* ZnSc2O4 in Fd-3m, under biaxial strain of +1% in the (001) plane: r²SCAN+D3(BJ) E_strain 1.799 meV/atom, mean biaxial stress (tension positive) 2.432 GPa
* Hg2SeTe in R3m: PBEsol lowest zone-center optical phonon frequency (negative if imaginary) 19.03 cm^-1
* LaY5O9 in Cm: PBE (remark: doubtful) harmonic average of the effective mass of holes over crystal directions 3.776 m_0
* GaGe2SbS5, two-dimensional crystal: r2SCAN (remark: doubtful) ionization potential (IP) 5.0 eV
* Ba2AlTaO6 in P4/mmm: revTPSS V/N 13 A^3/atom
* Mn5Ga3 in P63/mcm: PBE V/N 14 A^3/atom
* stannite-type Cu2ZnGeTe4, under uniaxial strain of +1.5% in the [001] direction: PBEsol mean ε_trans -0.560 %
* WMoSiN in R3m, under an applied pressure of 1.5 GPa: PBEsol average DOS within approximately ±0.2 eV of the Fermi level 0.594 states/eV per atom, average band velocity magnitude at EF 4.028 10⁵ m/s
* Ta2W2GeSi7 in Imm2: PET-OMat-S (machine-learned potential) E_f -0.3 eV/atom
* Ge3Si3N8 in Pm: PBE theoretical energy gap 3.1 eV
* VMnNiSi in F-43m, under an applied pressure of 16 GPa: LDA net spin moment 0.0 μB per atom
* AgAlSeS in I212121, under biaxial strain of -2% in the (001) plane: PBEsol (remark: without LO-TO splitting) top zone-centre optical mode 423 cm^-1